DFT results

According to r2SCAN, CsAlSn4Ge in I-4m2 has a ρ_calc of 4.90 g cm⁻³, a decomposition energy ΔEd (compound minus competing phases) of 79 meV/atom, an E_coh of 3.12 eV/atom and a N(EF) of 0.15 per eV per atom.
At the r2SCAN level, Ta5Zn2Li6Sb5O30 in P1 shows a net magnetic moment μ of 0.00 μ_B/atom.
At the r2SCANh level, Ta2Ba3O5N2 in Cmc21 shows a V/N of 15.3 Å³ per atom.
According to r2SCAN, Mn2Si in P-62m has a decomposition energy ΔEd (compound minus competing phases) of 29 meV/atom and a N(EF) of 0.35 per eV per atom.
According to r2SCAN, pyrochlore Ru2Ca2O7 has a net magnetic moment μ of 0.00 μ_B/atom.
At the r2SCAN level, a (102) slab of Nb19Ge5 in Pmmm shows a surface formation energy of 2.18 J m⁻².
At the HSE06 level, AgSe in R-3m shows a theoretical band gap Eg of 0.00 eV.
At the r2SCAN+rVV10 level, Ag2HfTiO2(AsO4)2 in Pna21 shows a V/N of 14.3 Å³ per atom.